WC predicts that RuCoPdNiSi8 [Cm, #8] (remark: doubtful: it includes the strain energy of another functional's geometry) has a mixing energy relative to RuCo2NiSi8 and RuPd2NiSi8 in the Cm structure of 2.446 meV atom⁻¹.